DFT results

According to r2SCAN, CoNiBe₂(110) surface (Fm3̄m) (nonmagnetic calculation) has a surface energy of 3.00 J/m2.

At the r2SCAN level, ZrNiGe (Pnma) (elements: metals) shows an energy of the cheapest swap of two unlike atoms of 2.53 eV.